Simulation summary

| crystal | symmetry | case | theory | ionization potential (IP) [eV] |
|---|---|---|---|---|
| C<sub>10</sub>H<sub>8</sub>Br<sub>4</sub>CdN<sub>2</sub> (11-2) | P2<sub>1</sub>/c | HBr (out of HBr<sub>2</sub>) termination above N, from the bulk band edges | HSE06 hybrid DFT | 6.98 |